Computed values

## Ti(0001) under 1.5% of biaxial tension
DFT-PBEsol results
work function: 4.42 eV

## an O vacancy in amorphous Ga-Zn oxide (Ga:Zn = 2:1), 168-atom sample no. 8
DFT-r2SCAN results
remark: a learned potential made the glass; not checked against measurements; the RPA puts such levels lower in energy; corrected for the glass's own relaxation
transition level below conduction band (+2/0, between each charge's most stable site): 0.22 eV

## gas-phase dissociation MoCp2(OMe) → MoCp2 + OCH3
B2GP-PLYP-D3(BJ)//ωB97X-D3(BJ) results
remark: not checked against measurements
bond dissociation energy at 0 K: 2.83 eV

## H3SiO4⁻ dissolved in water, singlet, protonated at O ×3; ligand, in any protonation state: silicate
B3LYP-D4/C-PCM with 12 explicit outer waters results
mean number of hydrogen bonds donated to the outer waters: 3
mean number of hydrogen bonds accepted from the outer waters: 6

## Pca2₁ ZrO2 with 9.38% Ge on the cation sites, stress-free, one quasi-random Zr29Ge3O64 cell, single domain, axis 1 the long one and 3 along the polarization as counted from fluorite
DFT (LDA) results
remark: not checked against measurements
piezoelectric constant e33: -2.14 C/m²
piezoelectric constant e31: -1.32 C/m²
piezoelectric constant e32: -2.14 C/m²
piezoelectric constant e15: -0.26 C/m²
piezoelectric constant e24: 1.41 C/m²

## Zr5Sb3As in #193, r2SCAN structure
LAK + Boltzmann transport with a constant mean free path results
remark: the same calculation in r2SCAN missed its lab check
apparent carrier density from the size of the mean Hall coefficient at 295 K: 2.25 ×10²² cm⁻³
Hall mobility at 295 K per nm of mean free path: 1.54 cm²/(V s)

## MoO2Cl2* → MoOCl2* + O* on Mo(110) precovered with 10.7 H/nm², 1.12 nm² cell
r2SCAN+rVV10//rev-vdW-DF2 results
remark: the same calculation in rev-vdW-DF2 missed its lab check on clean surfaces' barriers; the layer rearranges into a higher form than its reference, and a lower one may exist; it may split as it lands
activation barrier from the adsorbed reactant: 0.24 eV

## aqueous [Bi(NH3)(H2O)7]³⁺ ion, dodecahedral, singlet
ωB97M-V/SMD//B3LYP-D4 with 12 explicit outer waters results
total intrinsic atomic orbital charge on the outer waters: 0.71 e

## amorphous In-Ga-Zn-O (In:Ga:Zn = 3:1:1), O atom (neighbours Ga at 1.88 Å (which has 4 O), Zn at 2.04 Å (3 O), In at 2.12 Å (5 O), Zn at 2.15 Å (5 O); 2.56 Å from the defect) at an O vacancy (charge 0; the missing O was bonded to 2 In and 2 Zn; nearest metals In at 1.8 Å, Zn at 2.0 Å, Zn at 2.1 Å, In at 2.4 Å and Zn at 3.2 Å), 1 eV broadening, energy scale calibrated to ZnO's measured peak
r2SCAN with half a core hole results
remark: such values missed their lab check; a learned potential made the glass
onset of the O K-edge absorption (where the cross-section reaches 0.25 Mb): 531.80 eV
centroid of the O K-edge absorption (over 528 to 548 eV): 538.65 eV
peak energy of the O K-edge absorption (1st of 2 peaks): 534.8 eV
peak energy of the O K-edge absorption (2nd of 2 peaks): 537.9 eV

## reaction H2* → 2 H* on Al/Sc-terminated Al3Sc(111) precovered with 13.8 N per nm², 1.16 nm² cell
RPBE//rev-vdW-DF2 results
remark: the surface itself rearranges; the layer rearranges into a lower form than its reference; counts from the reactant's rearranged layer; the layer is metastable
activation barrier from the adsorbed reactant: 0.97 eV
reverse activation barrier from the separately adsorbed products: 2.18 eV

## diamond cubic elemental silicon, chromium–boron complex (Cr_i–B_Si), in its lowest form at each charge
DFT-r2SCAN results
relaxation volume (charge 0): -9.6 Å³
slope of the formation energy with tensile biaxial strain in the (001) plane (charge 0): 74 meV/%
slope of the formation energy with tensile strain under uniaxial stress along [110] (charge 0, minimum over orientations): 25 meV/%
slope of the formation energy with tensile strain under uniaxial stress along [110] (charge 0, maximum over orientations): 44 meV/%

## 3C-SiC in F-43m, B on C's site, in its lowest form at each charge
DFT-HSE06 results
remark: the spin is unsure; not checked against measurements
change in formation energy at a hydrostatic volume change of -1.5% (charge +1, Fermi level at the valence band top): 102 meV
change in formation energy at a hydrostatic volume change of +1.5% (charge +1, Fermi level at the valence band top): -101 meV
change in formation energy at -2% biaxial strain in the (001) plane in the most favourable orientation (charge +1, Fermi level at the valence band top): 71 meV
change in formation energy at -1% strain under uniaxial stress along [110] in the most favourable orientation (charge +1, Fermi level at the valence band top): 81 meV
change in formation energy at +1% strain under uniaxial stress along [110] in the most favourable orientation (charge +1, Fermi level at the valence band top): -53 meV

## amorphous InGaZnO4 (cooled at 3 K/ps), In atom (bonded to 5 O and 1 H; to 5 O without the defect; 2.13 Å from the defect) at interstitial H (charge -1; as H on metal; nearest metals Ga at 1.6 Å, In at 2.1 Å, Zn at 2.6 Å, Zn at 3.2 Å and Zn at 3.3 Å)
HSE06 on r2SCAN geometries results
remark: such values missed their lab check, which had only other elements; a learned potential made the glass; usually not the lowest form at this charge; includes a lasting rearrangement of the glass
quadrupole coupling C_Q of ¹¹⁵In: 225 MHz

## amorphous In-Ga-Zn-O (In:Ga:Zn = 4:2:3), O atom (bonded to 2 In and 2 Zn at 1.96 to 2.22 Å), defect-free, quenched sample 2
LAK on r2SCAN geometries results
remark: such values missed their lab check; a learned potential made the glass
quadrupole coupling C_Q of ¹⁷O: -1.34 MHz

## the reaction (CH3)2NNH2* → CH3N(CH2)NH2* + H* on Mo/N-terminated β-Mo2N(001)
rev-vdW-DF2 results
C-H distance in the transition state (breaking bond): 1.46 Å
magnitude of the transition state's imaginary frequency (rigid slab): 928 cm-1
net Bader charge on the adsorbate in the transition state: -0.30 e
zero-point correction to the forward barrier: -0.16 eV

## silicon dangling bond back-bonded to three oxygen atoms near the interface of SiO2 with Si0.75Ge0.25(001) coherently strained to Si, 3.6 Å into the amorphous SiO2 from interface 2, total charge 0, reaction: Si• + HCl → Si-Cl + H
r2SCAN + transition-state theory with a kT/h prefactor results
remark: one path at one site in one model; the released atom ends up bonded, not free; an end point may not be fully relaxed; more than one step, with one saddle converged; not checked against measurements
log10 of the zero-point-corrected reverse rate per second (at 125 °C): -8.6
log10 of the zero-point-corrected reverse rate per second (at 400 °C): 0.4